| crystal | case | method | remark | result |
|---|---|---|---|---|
| coincidence interface of B20 CoSi(001) with TiN(001) | 4:9 surface unit cells, twist angle 0°, in-plane strain in TiN of -2.4% and -2.4% | r2SCAN | an idealized interface; the interface was relaxed in a higher electronic state | nearest-neighbor Co-N distance across the interface 2.12 angstrom; nearest-neighbor Co-Ti distance across the interface 2.52 angstrom; nearest-neighbor Si-N distance across the interface 2.31 angstrom; nearest-neighbor Si-Ti distance across the interface 2.54 angstrom |
| coincidence interface of Si-terminated CoSi2(111) with Ta-terminated WC-type TaN(0001) | 7:12 surface unit cells, twist angle 10.9°, in-plane strain in TaN of -2.2% and -2.2% | r2SCAN | an idealized interface | nearest-neighbor Co-N distance across the interface 3.96 angstrom; nearest-neighbor Co-Ta distance across the interface 2.75 angstrom; nearest-neighbor Si-N distance across the interface 3.57 angstrom; nearest-neighbor Si-Ta distance across the interface 2.42 angstrom |